We ran optB88-vdW on 1T-SiTe2 (P-3m1) (-2% uniaxial strain along [11-20]) and found that its min. optical phonon freq. at Γ (imag. as negative) is 82.80 cm⁻¹.
We ran MS2 on ZrNb (Pm-3m) and found that its V/N is 19.9 Å^3/atom.
We ran PBEsol on trigonal Al₃PAs₂ (P3m1) (+2.4% biaxial strain parallel to (0001), zero out-of-plane strain) and found that its strain energy is 14.14 meV per atom and its average in-plane stress (tensile positive) is 4.099 GPa.
When monoclinic Ag₂CdGeTe₂Se₂ (C2) is calculated with r²SCAN+SOC (remark: doubtful: the gap is so narrow that the bands may be crossed or inverted), the calculated band gap is 0.14 eV.